α-cristobalite SiO2(101) with 4.9 Q³ silanols/nm², O atom (in Cl3HOV; bonded to H and V; donating an H bond to O) of the adsorbed product of the step O-H* + VOCl3 → O-VCl3(OH)*, adsorbed at an areal density of 0.61/nm² by r2SCAN ΔSCF on r2SCAN+rVV10 geometries (remark: not checked against measurements; the product may have lower forms) → O 1s XPS chemical shift referenced to the O atom bonded to V in the free VOCl3 molecule -0.77 eV, initial-state component of the O 1s binding energy shift with respect to O bound to V in gaseous VOCl3 -0.06 eV, final-state contribution to the O 1s core-level shift relative to O bonded to V in gas-phase VOCl3 -0.71 eV
clean β-Si3N4(0001) surface, C atom (bonded to H, N and 2 C; one of 2 alike) of intact adsorbed SiH3(NiPr2), adsorbed at an areal density of 0.67/nm² by PBEsol ΔSCF on r2SCAN+rVV10 geometries (remark: its lab check passed, but had no case like this; the surface is metastable, as it has a lower form; at best metastable, as a reacted form is lower) → C 1s core ionization energy (relative to the vacuum level of the surface with no adsorbate, calibrated using one experimental peak) 292.24 eV
HCN* → CN* + H* on Ir(111) precovered with 6.8 × 10¹⁴ CN cm⁻², cell cross-section 1.03 nm^2 by rev-vdW-DF2 (remark: the barrier may be too high, as the path starts above the reactants' lowest state; the layer rearranges into a higher form than its reference, and a lower one may exist; the search may have missed a lower arrangement of the layer) → dTS(C-H), breaking bond 1.18 angstrom, rigid-slab imaginary frequency at the first-order saddle point, given as a positive number 192 cm^-1, Bader charge on the adsorbate in the transition state (net) -0.01 e, zero-point energy contribution to the forward activation barrier -0.12 eV
V_O near the a-SiO2/β-Ga2O3(010) interface, 0.9 Å into β-Ga2O3 from interface 1, site bonded to 3 Ga by HISS (remark: one site in one model; a metastable level in HSE06; the same calculation in HSE06 missed its lab check) → thermodynamic transition level ε(+2/+1) relative to the β-Ga2O3 VBM 3.81 eV, thermodynamic transition level ε(+1/0) relative to the β-Ga2O3 VBM 3.34 eV